First-principles data

| Compound | System | Functional | Remark | Isotropic ¹¹B hyperfine coupling a [MHz] | Axial ¹¹B hyperfine coupling b (A∥ = a + 2b) [MHz] |
|---|---|---|---|---|---|
| h-boron nitride | O_{N}-B_{N} pair, at the measured lattice, charge 0, spin 1/2, about C1 symmetry, nucleus: B with 2 N at 1.44 to 1.46 Å and 1 B at 1.57 Å, 1.57 Å from the atom with the most spin | r2SCAN on HSE06 geometries | in a test radical the isotropic part was over 25% off the all-electron value | -14.7 | 4.28 |